[r2SCAN] CaScNi2Ge2 (P-3m1, #164): size of the Sc NMR quadrupolar coupling C_Q = 10.4 MHz, highest nuclear quadrupole resonance frequency of scandium = 2.23 MHz, principal component of the electric field gradient at the nickel site = 4.38 ×10²¹ V/m², quadrupole asymmetry parameter for nickel = 0.00, size of the Ni NMR quadrupolar coupling C_Q = 17.2 MHz, highest nuclear quadrupole resonance frequency of nickel = 8.59 MHz